According to DD-PBE0 on HSE06 geometries, Ga on Al's site next to a vacancy of N in wurtzite AlN (P63mc) (charge 0, spin 1/2, about C1 symmetry, nucleus: Al with 3 N at 1.88 to 1.91 Å, 3.09 Å from the atom with the most spin) (remark: the isotropic part lacks core polarization) has an isotropic hyperfine parameter a for ²⁷Al of 113 MHz and an axial part b of the aluminum-27 hyperfine interaction (A∥ = A_iso + 2b) of 9.05 MHz.
At the PBEsol on HSE06 geometries level, a Si-for-Al substitution paired with a Mg-for-Al substitution in theta-Al2O3 (charge -1, spin 1/2, on the Al site with 4 O at a mean 1.77 Å and the Al site with 6 O at a mean 1.93 Å, about C1 symmetry, nucleus: Al with 4 O at 1.77 to 1.82 Å, 2.56 Å from the atom with the most spin) (remark: this charge is never the stable one; the isotropic part lacks core polarization) shows an isotropic hyperfine parameter a for ²⁷Al of 145 MHz and an axial part b of the aluminum-27 hyperfine interaction (A∥ = A_iso + 2b) of 12.7 MHz.
At the r²SCAN on HSE06 geometries level, a W-for-Hf substitution paired with an Al-for-Hf substitution in ordered Hf0.5Zr0.5O2 (Pc) (polar orthorhombic phase, Hf and Zr in alternate (001) planes, charge 0, spin 1/2, about C1 symmetry, nucleus: Al with 6 O at 1.89 to 2.13 Å, part of the defect, 3.76 Å from the atom with the most spin) (remark: the isotropic part lacks core polarization) shows an isotropic hyperfine parameter a for ²⁷Al of -0.36 MHz and an axial part b of the aluminum-27 hyperfine interaction (A∥ = A_iso + 2b) of 0.36 MHz.
According to PBEsol on HSE06 geometries, a Ti-for-Hf substitution paired with an Al-for-Hf substitution in monoclinic HfO2 (charge 0, spin 1/2, about C1 symmetry, nucleus: Al with 6 O at 1.85 to 2.10 Å, part of the defect, 2.1 Å from the atom with the most spin) (remark: a lower, rearranged state exists; the isotropic part lacks core polarization) has an isotropic hyperfine parameter a for ²⁷Al of -15.3 MHz and an axial part b of the aluminum-27 hyperfine interaction (A∥ = A_iso + 2b) of 0.51 MHz.
At the PBEsol on HSE06 geometries level, a substitutional O atom paired with a substitutional Al atom in C (Fd-3m) (charge -2, spin 1/2, about C1 symmetry, nucleus: Al with 1 O at 1.64 Å and 4 C at 1.81 to 2.21 Å, part of the defect, 2.5 Å from the atom with the most spin) (remark: the isotropic part lacks core polarization) shows an isotropic hyperfine parameter a for ²⁷Al of -5.68 MHz and an axial part b of the aluminum-27 hyperfine interaction (A∥ = A_iso + 2b) of 1.15 MHz.
According to PBEsol on HSE06 geometries, a N-for-O substitution paired with an Al-for-La substitution in hexagonal La2O3 (charge 0, spin 1/2, on the O site with 6 La at a mean 2.73 Å, about Cs symmetry, nucleus: Al with 4 O at 1.79 to 1.81 Å, part of the defect, 3.57 Å from the atom with the most spin) (remark: this charge is never the stable one; the isotropic part lacks core polarization) has an isotropic hyperfine parameter a for ²⁷Al of -1.45 MHz and an axial part b of the aluminum-27 hyperfine interaction (A∥ = A_iso + 2b) of 0.41 MHz.
According to DD-PBE0 on HSE06 geometries, a Sc-for-Si substitution paired with an Al-for-Si substitution in 4H-SiC (P6_3mc) (4H polytype, charge -1, spin 1/2, on the hexagonal site of Si and the quasi-cubic site of Si, about Cs symmetry, nucleus: Al with 4 C at 1.95 to 1.99 Å, part of the defect, 1.99 Å from the atom with the most spin) (remark: the isotropic part lacks core polarization) has an isotropic hyperfine parameter a for ²⁷Al of -23.3 MHz and an axial part b of the aluminum-27 hyperfine interaction (A∥ = A_iso + 2b) of 2.09 MHz.